First-principles data

Cu3MgNi4V16O48 (space group C2)
functional: hybrid DFT (HSE06)
calculated band gap E_g: 3.44 eV

Rb2TiBr4F2(101) surface (space group I4/mmm)
functional: HSE06, as a correction to r2SCAN+rVV10
remark: the crystal distorts in a learned potential
IP_HSE06: 6.94 eV
depth of the HSE06 conduction band edge below the vacuum level at the most stable surface: 4.23 eV

Ca5MnO6 (space group C2/m)
functional: DFT (r2SCAN)
bulk modulus K: 122 GPa

ZnFeRhO4 (space group Imma)
functional: r2SCAN+U
enthalpy of formation: -1.48 eV/atom

TaMo2(110) surface (space group I4/mmm)
functional: r2SCAN+rVV10
γ_surf: 3.41 J m⁻²

Cd3TeS2 (space group Cmc2_1)
functional: r2SCAN+rVV10
enthalpy of formation: -0.68 eV/atom

HgSb2 (space group I4_122)
functional: DFT (r2SCAN)
net spin moment: 0.00 μB/atom

NdB (space group R-3m)
functional: r2SCAN+D4
bulk modulus K: 64 GPa

Sc3Ga5O12 (space group Ia-3d), neutral vacancy on the Ga sublattice (V_Ga), gallium chemical potential at its upper limit
functional: DFT (r2SCAN)
E_f: 7.85 eV

Cu2CdSiSe3S (space group Cm)
functional: HSEsol
calculated direct band gap: 1.71 eV
calculated band gap in the presence of spin-orbit coupling: 1.66 eV
density ρ: 5.29 g/cm^3
decomposition energy ΔE_d (compound minus competing phases): 5 meV/atom

BaMg2(PO4)2 (space group P-3)
functional: r2SCAN0
volume: 15.1 Å^3/atom

ZrGeTe3 (space group Pnma)
functional: DFT (r2SCAN)
volume: 33.6 Å^3/atom

Ag3PSe4 (space group Pmn21)
functional: G0W0 from r2SCAN (with r2SCAN's spin-orbit coupling added)
calculated E_g,dir − E_g (G0W0+SOC): 0.19 eV

Ag2MgSiTe4 (space group I-4)
functional: the study of doping limits (r2SCAN, against HSE06's band edges)
p-type doping limit above the VBM: 0.22 eV
CBM energy minus n-type Fermi-level pinning energy: 0.948 eV

Fe5Ge(0001) surface (space group P-3m1)
functional: RPBE
oxygen adsorption energy calculated with the RPBE functional: -0.17 eV
carbon adsorption energy calculated with the RPBE functional: 1.68 eV
difference in energy of adsorption (C minus O) at the GGA-RPBE level: 1.85 eV

MgGa2SiN4 (space group I-42m)
functional: DFT (PBEsol)
bulk modulus K: 186 GPa